Calculated properties

According to transition-state theory on r²SCAN+rVV10 (no better than guessing on published processes), the initial uptake of bis(ethylcyclopentadienyl)ruthenium after the inhibitor bis(dimethylamino)dimethylsilane (100 Pa; a full layer wherever it stays) on bare W(110) versus methylated amorphous SiO2 (SiOCH model) with 2.8 Si-CH3 per nm² and 1.4 OH per nm² (10 Pa precursor partial pressure) (remark: this method missed its lab check on sticking probabilities; first steps on ideal surfaces, not a film's selectivity; one patch of a glass that a learned potential made; the slab may have a lower form; this approach missed its lab check on selectivity; uptake on SiOCH may be too high; uptake on W(110) may be too high) has a lg of the substrate-to-substrate uptake rate ratio, W(110) divided by SiOCH, T = 150 °C of 17.8, a lg of the substrate-to-substrate uptake rate ratio, W(110) divided by SiOCH, T = 250 °C of 13.2 and a lg of the substrate-to-substrate uptake rate ratio, W(110) divided by SiOCH, T = 350 °C of 10.3.